First-principles data

| Formula | Symmetry | Functional | Result |
|---|---|---|---|
| Ba2ZnGa4Si3 | P-4m2 | r2SCAN | mean Bader charge (Ba) 1.23 e; mean Bader charge (Zn) -0.19 e; mean Bader charge (Ga) -0.11 e; mean Bader charge (Si) -0.61 e |
| Y3Te2S2 | C2/m | r2SCAN+rVV10 | mean Bader charge (Y) 1.85 e; mean Bader charge (Te) -1.25 e; mean Bader charge (S) -1.52 e |
| Rb5LiSb2 | P63/mmc | r2SCAN+rVV10 | mean Bader charge (Rb) 0.69 e; mean Bader charge (Li) 0.84 e; mean Bader charge (Sb) -2.15 e |
| CsCoScSe3 | Cmcm | r2SCAN+rVV10 | mean Bader charge (Cs) 0.80 e; mean Bader charge (Co) 0.69 e; mean Bader charge (Sc) 1.80 e; mean Bader charge (Se) -1.10 e |
| LaGdO2I2 | P4mm | r2SCAN+rVV10 | mean Bader charge (La) 2.04 e; mean Bader charge (Gd) 2.08 e; mean Bader charge (O) -1.36 e; mean Bader charge (I) -0.70 e |
| La2MgAu4Ge3 | P-4m2 | r2SCAN | mean Bader charge (La) 1.63 e; mean Bader charge (Mg) 1.56 e; mean Bader charge (Au) -1.14 e; mean Bader charge (Ge) -0.08 e |
| CaAg2SnF8 | P2/m | r2SCAN | mean Bader charge (Ag) 0.81 e; mean Bader charge (Ca) 1.72 e; mean Bader charge (Sn) 2.82 e; mean Bader charge (F) -0.77 e |
| Ba2Au4InSn3 | P-4m2 | r2SCAN | mean Bader charge (Ba) 1.32 e; mean Bader charge (Au) -0.98 e; mean Bader charge (In) 0.39 e; mean Bader charge (Sn) 0.30 e |